Calculated properties

With DFT-HSE06, we obtain for ordered AgInSe$_{1.25}$S$_{0.75}$ (space group P1, triclinic) (+2% biaxial strain in the (001) plane) a maximum distance from S to its first-shell neighbors of 2.620 Å and a perpendicular strain ε$_⊥$ along the (001) normal of -2.099 %. Calculations on monoclinic AgCNS (+3% uniaxial strain along [100]) with DFT-r2SCAN yield a maximum distance from S to its first-shell neighbors of 1.639 Å and a mean strain normal to the load axis of -1.143 %.